Calculated properties

Compound, Symmetry, Case, Method, Result
CsBa6HfRu4O18, P-3m1, face: (0 0 1), r2SCAN+rVV10, area fraction of {0001} facets in the Wulff shape 55 %
LiCd2AlTe4, I-4, -, r²SCAN, magnetic moment 0.00 μ_B/atom